First-principles data

Q: What does r2SCAN meta-GGA give for the rhombohedral YCoSi2 (0001) surface [#166] (spin polarisation off)?
A: The surface energy is 1.73 J/m².

Q: What does r2SCAN meta-GGA give for the trigonal ordered Mg0.5Zn0.5O (11-20) surface [#156]?
A: The surface energy is 1.35 J/m².

Q: What does r2SCAN meta-GGA give for the trigonal CuScS2 (01-13) surface [#156]?
A: The surface energy is 0.60 J/m².

Task: estimate the r2SCAN meta-GGA result for the tetragonal LuTaOs4Sn2 (103) surface [#123].
Answer: surface energy 2.29 J/m²

Q: What does r2SCAN meta-GGA give for the half-Heusler YNiSb (310) surface (spin polarisation off)?
A: The surface energy is 1.42 J/m².

Task: estimate the r2SCAN meta-GGA result for the tetragonal Fe4NiPd3 (112) surface [#139].
Answer: surface energy 2.05 J/m²

Task: estimate the r2SCAN meta-GGA result for the hexagonal LaPtAl (11-22) surface [#187].
Answer: surface energy 1.04 J/m²

Q: What does r2SCAN meta-GGA give for the tetragonal NbV4CrAu2 (101) surface [#115]?
A: The surface energy is 2.34 J/m².

Task: estimate the r2SCAN meta-GGA result for the monoclinic Ca3DyAlTi3O12 (10-1) surface [#7].
Answer: surface energy 1.44 J/m²

Q: What does r2SCAN meta-GGA give for the (112) surface of Ba4Mn2Hf2O11 [P42/mmc] (remark: perhaps lowered by a distortion)?
A: The surface energy is 1.72 J/m².

Q: What does r2SCAN meta-GGA give for the hexagonal La6Gd2O11 (0001) surface [#194]?
A: The surface energy is 0.55 J/m².

Q: What does r2SCAN meta-GGA give for the rhombohedral ScBe4C2N (10-17) surface [#160]?
A: The surface energy is 1.77 J/m².

Q: What does r2SCAN meta-GGA give for the hexagonal ThNi2 (10-11) surface [#191] (spin polarisation off)?
A: The surface energy is 1.30 J/m².

Q: What does r2SCAN+U give for the rhombohedral La3MoO6 (0001) surface [#148] (remark: perhaps lowered by a distortion)?
A: The surface energy is 1.03 J/m².

Q: What does r2SCAN meta-GGA give for the orthorhombic CoPd5SiB (011) surface [#26]?
A: The surface energy is 1.52 J/m².

Task: estimate the r2SCAN meta-GGA result for the (111) surface of LiZnP [F-43m] (remark: may be polar).
Answer: surface energy 0.72 J/m²

Q: What does r2SCAN meta-GGA give for the C14 Laves phase NbFe2 (11-22) surface [#194]?
A: The surface energy is 2.66 J/m².

Task: estimate the r2SCAN meta-GGA result for the tetragonal Na2BeO2 (101) surface [#122].
Answer: surface energy 0.29 J/m²

Task: estimate the r2SCAN+rVV10 result for the trigonal NaScTe2 (01-12) surface [#164].
Answer: surface energy 0.48 J/m²

Task: estimate the r2SCAN meta-GGA result for the (110) surface of Ti12Cr12C5 [F-43m].
Answer: surface energy 2.24 J/m²

Task: estimate the r2SCAN meta-GGA result for the orthorhombic SmGdCrNiSi4 (101) surface [#59].
Answer: surface energy 1.62 J/m²

Task: estimate the r2SCAN meta-GGA result for the (10-11) surface of PaSc3OsPt3Sb4 [R3m].
Answer: surface energy 1.32 J/m²

Task: estimate the r2SCAN meta-GGA result for the (113) surface of Ni5AlP [P4/mmm] (no spin).
Answer: surface energy 2.27 J/m²

Task: estimate the r2SCAN meta-GGA result for the triclinic Ba3NbO6 (101) surface [#1] (remark: perhaps lowered by a distortion).
Answer: surface energy 0.54 J/m²